{"formula": "reaction Ru(Me-amd)2(CO)* → Ru(Me-amd)(CO)* + Me-amd* on Ru(0001)", "case": "Me-amd: N,N'-dimethylacetamidinate", "xc": "rev-vdW-DF2", "Ru-N distance in the transition state (breaking bond) [Å]": 3.46, "magnitude of the transition state's imaginary frequency (rigid slab) [cm-1]": 45, "net Bader charge on the adsorbate in the transition state [e]": -0.85, "zero-point correction to the forward barrier [eV]": -0.03}